{"formula": "MgCo6GaC2", "sg": "Fm-3m", "xc": "r²SCAN", "B_0 [GPa]": 206}
{"formula": "Ca2ZnGe3", "sg": "Pmm2", "xc": "r²SCAN", "atomic volume [Å³ per atom]": 22.2}
{"formula": "Ag6Zn3Al2", "sg": "R-3m", "xc": "r²SCAN", "imaginary part of the interband dielectric function at 0.5 eV": 122, "imaginary part of the interband dielectric function at 0.75 eV": 55, "imaginary part of the interband dielectric function at 1 eV": 40, "imaginary part of the interband dielectric function at 1.25 eV": 33, "imaginary part of the interband dielectric function at 1.5 eV": 22, "imaginary part of the interband dielectric function at 2 eV": 15}
{"formula": "CrVF5", "sg": "C2/c", "xc": "r2SCAN+U", "B_0 [GPa]": 84}
{"formula": "Ba2CaReO6", "sg": "P-1", "xc": "r²SCAN", "5p-projected electron count per Ba site in the occupied bands": 5.9, "occupied Ba 5p band center relative to the valence band maximum [eV]": -13.21, "5d-projected electron count per Re site in the occupied bands": 4.0, "occupied Re 5d band center relative to the valence band maximum [eV]": -6.33, "2p-projected electron count per O site in the occupied bands": 5.1, "occupied O 2p band center relative to the valence band maximum [eV]": -4.39}
{"formula": "Ti4CuGa5", "sg": "P4/m", "xc": "r²SCAN", "atomic volume [Å³ per atom]": 15.1}
{"formula": "K5AgO2S", "sg": "P4/mmm", "xc": "r2SCAN+rVV10", "atomic volume [Å³ per atom]": 27.0}
{"formula": "La6CoBr10", "sg": "P-1", "xc": "r2SCAN+rVV10", "atomic volume [Å³ per atom]": 32.3}
{"formula": "Ir2CuInB", "sg": "P4/mmm", "xc": "r²SCAN", "mean Bader atomic volume of iridium [Å3]": 18.4, "mean Bader atomic volume of copper [Å3]": 11.1, "mean Bader atomic volume of indium [Å3]": 14.8, "mean Bader atomic volume of boron [Å3]": 6.3}
{"formula": "Ag5F", "sg": "Cm", "xc": "r²SCAN", "remark": "metallic, and in good metals electrons carry most of the heat", "ratio of bulk modulus to shear modulus": 5.03, "longitudinal speed of sound [km s⁻¹]": 3.47, "shear-wave speed c_s [km s⁻¹]": 1.37, "mean acoustic wave velocity [km s⁻¹]": 1.56, "Θ_D [K]": 182, "κ_ph,min [W m-1 K-1]": 0.54}
{"formula": "La6CoPtIn2", "sg": "P-1", "xc": "r²SCAN", "5d-projected electron count per La site in the occupied bands": 2.1, "centre of gravity of the occupied La 5d states with respect to the Fermi energy [eV]": -1.74, "4f-projected electron count per La site in the occupied bands": 0.2, "centre of gravity of the occupied La 4f states with respect to the Fermi energy [eV]": -1.55, "3d-projected electron count per Co site in the occupied bands": 7.9, "centre of gravity of the occupied Co 3d states with respect to the Fermi energy [eV]": -2.11}
{"formula": "Ca4Ag2Sn", "sg": "R-3m", "xc": "r²SCAN", "real part of the dielectric function at 633 nm": -7.6, "imaginary part of the dielectric function at 633 nm": 16}
{"formula": "InCrTe2", "sg": "P-3m1", "xc": "r2SCAN+rVV10", "E_form [eV/atom]": -0.36}
{"formula": "AgBi2S3F", "sg": "P21/m", "xc": "r²SCAN", "E_form [eV/atom]": -0.74}
{"formula": "MgSc2Te4", "sg": "Fd-3m", "xc": "r2SCAN+rVV10 shifted to the HSE06 gap", "refractive index in the long-wavelength limit": 2.86, "electronic contribution to the dielectric constant": 8.17, "RI at 589 nm": 3.64, "direct-transition absorption onset at α = 1 × 10⁴ cm⁻¹ [eV]": 1.69, "calculated offset of the absorption onset above the band gap [eV]": 0.56, "direct-transition absorption onset at α = 10 × 10⁴ cm⁻¹ [eV]": 2.23}
{"formula": "Ba2InZrS5", "sg": "Cmc21", "xc": "r2SCAN+rVV10", "electric field gradient V_zz at In [×10²¹ V/m²]": 13.8, "η_Q(In)": 0.70, "absolute value of the nuclear quadrupole coupling constant of indium [MHz]": 258, "highest ν_NQR(In) [MHz]": 41.3, "electric field gradient V_zz at Zr [×10²¹ V/m²]": 5.27, "η_Q(Zr)": 0.29}
{"formula": "Sr3In2Ga3", "sg": "Cmcm", "xc": "r²SCAN", "imaginary part of the interband dielectric function at 0.5 eV": 28, "imaginary part of the interband dielectric function at 0.75 eV": 21, "imaginary part of the interband dielectric function at 1 eV": 20, "imaginary part of the interband dielectric function at 1.25 eV": 23, "imaginary part of the interband dielectric function at 1.5 eV": 28, "imaginary part of the interband dielectric function at 2 eV": 26}
{"formula": "LiErO2", "sg": "I41/amd", "xc": "r²SCAN", "remark": "4f levels left out", "distance to the convex hull [meV per atom]": 18, "density [g/cm3]": 6.98}
{"formula": "Sr3LaZnRuO8", "sg": "Amm2", "xc": "r²SCAN", "density [g/cm3]": 5.97}
{"formula": "PdPtCuGa", "sg": "Pmmm", "xc": "r²SCAN", "C11 [GPa]": 244, "C12 [GPa]": 166, "C13 [GPa]": 155, "C22 [GPa]": 281, "C23 [GPa]": 144, "C33 [GPa]": 275}
{"formula": "CaBi3Ru4O14", "sg": "C2", "xc": "r²SCAN", "remark": "metallic, and in good metals electrons carry most of the heat", "ratio of bulk modulus to shear modulus": 1.70, "longitudinal speed of sound [km s⁻¹]": 5.81, "shear-wave speed c_s [km s⁻¹]": 3.34, "mean acoustic wave velocity [km s⁻¹]": 3.71, "Θ_D [K]": 477, "κ_ph,min [W m-1 K-1]": 1.3}
{"formula": "LaPdSb3", "sg": "Pbcm", "case": "121Sb Mössbauer spectrum", "xc": "r2SCAN+rVV10", "mean isomer shift δ with respect to InSb [mm/s]": -0.83}
{"formula": "Sr2Zn3Ga4Sn", "sg": "P-4m2", "xc": "r²SCAN", "colour parameter L*": 81, "a* (CIELAB colour)": -2, "colour coordinate b*": -2, "chroma (C*_ab)": 3}
{"formula": "Sr5Pu3O12", "sg": "Amm2", "xc": "r2SCAN+U", "⟨q_Bader⟩(Sr) [e]": 1.60, "⟨q_Bader⟩(Pu) [e]": 2.46, "⟨q_Bader⟩(O) [e]": -1.28}
{"formula": "CsEuCr2O8", "sg": "P-3m1", "xc": "r²SCAN", "distance to the convex hull [meV per atom]": 0.0, "atomization energy per atom [eV/atom]": 4.97, "density [g/cm3]": 3.53}
{"formula": "Sm2Pd2In", "sg": "P4/mbm", "xc": "r²SCAN", "hyperbolic bandwidth [eV]": 0.00, "average interband contribution to Im(ε) in the 800–2500 nm range": 41}
{"formula": "Ca2Cu4Al5", "sg": "Fmmm", "xc": "r²SCAN", "colour parameter L*": 80, "a* (CIELAB colour)": 2, "colour coordinate b*": 0.00, "chroma (C*_ab)": 2}
{"formula": "NbNi15Ge4", "sg": "P4/mmm", "xc": "r²SCAN", "electric field gradient V_zz at Nb [×10²¹ V/m²]": 2.77, "η_Q(Nb)": 0.00, "absolute value of the nuclear quadrupole coupling constant of niobium [MHz]": 21.4, "highest ν_NQR(Nb) [MHz]": 3.57}
{"formula": "CuUCl6", "sg": "Cm", "xc": "r2SCAN+rVV10 shifted to the HSE06 gap", "refractive index in the long-wavelength limit": 2.07, "electronic contribution to the dielectric constant": 4.27, "RI at 589 nm": 2.29, "birefringence Δn at long wavelengths": 0.258, "birefringence at a wavelength of 589 nm": 0.548, "direct-transition absorption onset at α = 1 × 10⁴ cm⁻¹ [eV]": 2.57}
{"formula": "Ca3GeTe4", "sg": "Pmn21", "xc": "r2SCAN+rVV10", "electron band mass [m0]": 0.31}
{"formula": "C12H14CoLiN10O2", "sg": "C2/c", "xc": "r2SCAN+rVV10", "electron DOS effective mass [m0]": 14, "N_C (300 K) [cm^-3]": 1.3e+21, "energy distance from the lowest conduction band to the next [eV]": 0.00, "effective mass of a hole (m*_h) [m0]": 9.4, "valence band DOS mass [m0]": 6.1, "effective density of states in the valence band at room temperature [cm^-3]": 3.7e+20}
{"formula": "Co3Ru", "sg": "P63/mmc", "xc": "r²SCAN", "colour parameter L*": 84, "a* (CIELAB colour)": 1, "colour coordinate b*": -4, "chroma (C*_ab)": 4}